Q: What does DD-RSH-CAM give for K<sub>4</sub>Mg<sub>4</sub>As<sub>2</sub>BiSb [No. 107]?
A: The calculated VBM–CBM gap is 1.7 eV.

Task: estimate the vdW-DF3-opt2 result for Al<sub>2</sub>GaCu<sub>8</sub> [No. 2].
Answer: calculated VBM–CBM gap 0.0 eV

Q: What does DFT-PBEsol give for GaAl<sub>7</sub>Zn<sub>4</sub>Cu<sub>8</sub> [No. 42]?
A: The calculated VBM–CBM gap is 0.0 eV.

Q: What does DFT-HSE06 give for Pb7S3Se4 [C2/m]?
A: The calculated VBM–CBM gap is 0.8 eV.

Q: What does DFT-HSE06 give for the (010) facet of ZnCa<sub>3</sub>Sr [No. 8] (film 4.1 angstroms in thickness)?
A: The calculated VBM–CBM gap is 0.0 eV.

Task: estimate the DFT-HSE06 result for iridium diboride (IrB<sub>2</sub>) [No. 59].
Answer: calculated VBM–CBM gap 0.0 eV

Task: estimate the DFT-HSE06 result for Al<sub>8</sub>Cr [No. 139].
Answer: calculated VBM–CBM gap 0.0 eV

Task: estimate the DFT-r2SCAN result for SnLaCsF<sub>6</sub> [No. 150].
Answer: calculated VBM–CBM gap 4.8 eV